Sc2RuBe2 (P4/mbm) / LDA / enthalpy of formation -0.1 eV/atom
LiU2O6 (R3) / r2SCAN+U / enthalpy of formation -3.1 eV/atom
tetragonal Ho5O5BrCl4 (P4/ncc) / r2SCAN+rVV10 / K_0 39 GPa
GaAs / GW (G0W0 from r2SCAN) / theoretical energy band gap 1.4 eV [measured: band gap 1.4 eV (cubic, 298 K)]
Li3Fe(O2)3 (R-3) / r2SCAN+U / largest local moment 3.95 μB / μ_0M_s 0.00 T / energetic preference for ferromagnetism over the lowest-lying alternative ordering -48 meV per magnetic atom
NaSrCuC4 (Cm) / DD-r2SCANH with spin-orbit coupling / theoretical energy band gap 3.5 eV
hexagonal Cs2PoO3 (P63) / DD-r2SCANH with spin-orbit coupling / DD-r2SCANH minimum direct gap minus fundamental gap 0.02 eV
double perovskite ReFeCa2O6 / GGA-PBE / theoretical energy band gap 0.0 eV [measured: band gap 0.05 eV (monoclinic double perovskite, approximate, below 150 K, photoelectron spectroscopy)]
tetragonal Au2BaSe2 (I41/amd) / r2SCAN+rVV10 / cell volume per atom 29 Å³/atom
λ-NdBO3 / GGA-PBE / enthalpy of formation -3.0 eV/atom
triclinic Fe6Mn2O11 (P1), transition: Curie / r2SCAN disordered spins / mean-field T_C from the disordered local moment (DLM) state 1125 K
Ba2CaB6O12 (R-3) / r²SCAN / theoretical direct band gap 6.05 eV
Li4Fe4MoO10 (C2/m) / r2SCAN+U / enthalpy of formation -1.9 eV/atom
rhombohedral AgMg2La (R-3m) / r²SCAN / magnetic moment per atom 0.0 Bohr magnetons per atom
tetragonal TiCrPb2O6 (I4mm) / r²SCAN / ρ 7.87 g/cc / decomposition energy (negative if stable) 67 meV per atom / E_coh per atom 5.22 eV/atom
Sc2Mn3Si (P63/mmc) / r²SCAN / ρ 4.86 g/cc / decomposition energy (negative if stable) 39 meV per atom / E_coh per atom 4.11 eV/atom / DOS at E_F 0.73 per eV per atom